With DFT (LDA), we obtain for Si$_{P}$ in chalcopyrite cadmium germanium phosphide (6.25% Si doping) (remark: doubtful) a net magnetic moment of the simulation cell (spin only) of 0.330 μ_B and a maximum site-projected spin moment of 0.050 μ_B.

Calculations on CuScY in P4/nmm with DFT-PBEsol yield a cell volume per atom of 21.8 A^3/atom.

With DFT-PBEsol, we obtain for Bi$_{2}$CaO$_{4}$ in C2/m a cell volume per atom of 17.1 A^3/atom.

With hybrid DFT (HSE06), we obtain for the (110) surface of CaYAuAg in F-43m (10.1 Å film) a density of states within about 0.2 eV of the Fermi energy of 0.566 states/eV per atom.

With SevenNet-l3i5 (machine-learned potential), we obtain for neutral Al$_{Sb}$ (next to 1 Al and 3 Ga) in Al$_{3}$Ga$_{4}$Sb$_{7}$ in R3 (supercell size: 28 atoms, reference: pure elements) a ΔE$_{f}$ of 0.92 eV.

With N12, we obtain for Ga$_{2}$In$_{3}$AsNSb$_{3}$ in P1 a ΔE$_{f}$ of -0.01 eV atom⁻¹.

Calculations on Y substituting for Ba (site 1 of 2) in 6H-BaRuO3 in P63/mmc (1 in 6) with DFT (r2SCAN) (remark: doubtful: the result may have an error that comes from the set-up or the analysis) yield an average nearest-neighbor distance at the 12-coordinate dopant site of 2.758 Å.

Calculations on the (110) surface plane of AuPtScMg in F-43m (slab thickness = 6.9 Å) with MS0 (remark: doubtful: it includes the strain energy of another functional's geometry) yield a specific surface energy of 1.27 J m-2.

Calculations on neutral V$_{Sn}$ (site 3 of 3) in Sn$_{5}$PbSe$_{6}$ in C2/m (supercell size: 36 atoms, reference: pure elements) with hybrid DFT (HSE06) (remark: doubtful: it includes the strain energy of another functional's geometry) yield a ΔE$_{f}$ of 0.59 eV.

With DFT-PBEsol, we obtain for neutral Te$_{As}$ (site 1 of 3) in Sc$_{6}$As$_{5}$Te in C2/m (supercell size: 36 atoms, reference: pure elements) a ΔE$_{f}$ of 0.47 eV.

With HISS, we obtain for the (100) surface plane of cobalt phosphoselenide in Pca2$_{1}$ (slab thickness = 11.0 Å) a computed E$_{g}$^dir of 1.480 eV.

With DFT-PBEsol, we obtain for a thin film exposing the (110) face of Ga$_{2}$Ba$_{3}$ (roughly 12 Å in thickness, outermost Ba sites occupied by Eu) a computed band-gap energy of 0.00 eV.

With MS-PBEl, we obtain for the (110) surface plane of CoMn$_{2}$V in Fm-3m (slab thickness = 8.0 Å) (remark: doubtful: it includes the strain energy of another functional's geometry) a specific surface energy of 2.23 J m-2.

With PET-OMat-S (machine-learned potential), we obtain for Cd$_{Ta}$ in L12 Rh$_{3}$Ta in Pm-3m (substituted fraction x = 1/8) a substitutional energy of 2.66 eV.

Calculations on neutral Cu$_{Al}$ (site 2 of 3) in Al$_{4}$Cu$_{2}$NiIr in Cmm2 (32-atom supercell) with HISS yield a density of states within about 0.4 eV of the Fermi energy of 0.175 states/eV per atom.

With DFT (r2SCAN), we obtain for Bi$_{Se}$ in Ga$_{4}$CdSb$_{4}$Se in Cm (substituted fraction x = 1/4) an a-axis lattice constant of 7.553 Å, a lattice parameter b of 4.335 Å, a c-axis lattice parameter of 18.01 Å, an average nearest-neighbor distance at the 4-coordinate dopant site of 2.759 Å and a ΔV/V (per-atom volumes) of 1.177 %.

With DFT (r2SCAN), we obtain for Zn substituting for Ni in ZrNi2Si2 in I4/mmm (1 in 10) a density of states within about 0.4 eV of the Fermi energy of 0.481 states/eV per atom.

With r2SCAN+SOC, we obtain for the (101) surface of HfPd4Zn5 in P4/mmm (9.1 Å film) (remark: doubtful: it includes the strain energy of another functional's geometry) a specific surface energy of 1.69 J m-2.

With DFT (LDA), we obtain for a 2D slab of Fe$_{2}$Te in P-3m1 (2-layer-thick film) a vacuum work function of 4.35 eV.

Calculations on W$_{Pd}$ in CsCl-type AlPd (substituted fraction x = 1/16) with HSE12s yield a density of states within about 0.4 eV of the Fermi energy of 0.283 states/eV per atom.

With DFT-PBEsol, we obtain for the (11-20) surface plane of Al$_{2}$Cu$_{2}$Ag$_{3}$ in R3m (slab thickness = 4.2 Å) a specific surface energy of 1.30 J m-2.

Calculations on the (100) surface plane of Al$_{2}$Au$_{3}$ in Pnma (slab thickness = 17.9 Å) with BLYP yield a vacuum work function of 3.86 eV.

Calculations on Pd$_{3}$Mo$_{2}$ in I4/mmm with vdW-DF3-opt2 yield a computed band-gap energy of 0.00 eV.

With rVV10, we obtain for PtTeCl$_{2}$ in P-1 a lowest optical phonon frequency at Γ (imaginary shown as negative) of 66.04 cm^-1.

Calculations on the (010) surface of Pb3SnSe4 in C2/m (8.6 Å film) with hybrid DFT (HSE06) yield an ionization potential of 4.81 eV.

Calculations on Ge$_{Au}$ (site 1 of 2) in potassium tetrachloroaurate in P2$_{1}$/c (substituted fraction x = 1/4) with MS0 yield a net magnetic moment of the simulation cell (spin only) of 1.002 μ_B and a maximum site-projected spin moment of 0.434 μ_B.

Calculations on a neutral Cr-on-Al antisite in CrAl in Fd-3m (32-atom cell, Cr-rich) with hybrid DFT (HSE06) (remark: doubtful: it includes the strain energy of another functional's geometry) yield a ΔE$_{f}$ of 0.08 eV.

With hybrid DFT (HSE06), we obtain for Cs4AsP5 in Cm a computed band-gap energy of 1.40 eV.

Calculations on Sn$_{Se}$ (site 2 of 3) in CdCu$_{2}$SiSe$_{4}$ in Pmn2$_{1}$ (substituted fraction x = 1/16) with hybrid DFT (HSE06) yield a substitutional energy of 2.72 eV.

With r2SCAN+rVV10, we obtain for Sb substituting for Si in ilmenite-type ZnSiO3 in R-3 (1 in 8) a substitutional energy of 6.80 eV.

With MS1, we obtain for chalcostibite copper antimony disulfide a computed width of the largest electronic gap close to E$_{F}$ of 0.875 eV and a computed energy of the lowest unoccupied state relative to the highest occupied state of 0.875 eV. Experiment gives it an optical gap of 1.5 eV (surface oxidised to antimony oxide, optical measurements).

Calculations on Sb$_{Bi}$ (next to 6 Hf) in Bi$_{2}$TiHf$_{3}$P$_{2}$ in P3m1 (substituted fraction x = 1/8) with rev-vdW-DF2 (remark: doubtful: it includes the strain energy of another functional's geometry) yield a substitutional energy of -0.72 eV.